Computed values

When hafnium iron sulfide (Hf5FeS6) (P-31m, trigonal) is calculated with DFT (PBEsol) (remark: not the ground state; doubtful: the cell and its end members may not have kept one structure), the energy of mixing from HfS and FeS in the P63/mmc structure is 52.16 meV/atom.